Q: What does HISS give for a vacancy of O next to a vacancy of O in HfZrO4 in Pc (on the O site with 2 Hf + 1 Zr neighbours at a mean 2.11 Å and the O site with 2 Hf + 2 Zr neighbours at a mean 2.19 Å, net spin 0 μB at charge +2 and 1 μB at charge +1)?
A: The mass-weighted displacement ΔQ between the charge states (+2/+1) is 3.72 amu^½ Å and the largest displacement of an atom between the charge states (+2/+1) is 0.33 Å.

Task: estimate the HISS result for interstitial Cu in α-Al2O3 in R-3c (net spin 0 μB at charge +1 and 1 μB at charge 0) (remark: one charge is never the lowest (negative U)).
Answer: mass-weighted displacement ΔQ between the charge states (+1/0) 2.89 amu^½ Å and largest displacement of an atom between the charge states (+1/0) 0.29 Å